Computed values

compound  space group  theory  formation energy from the elements [eV/atom]
HZnOF  Pmn2_1  DFT (PBEsol)  -1.7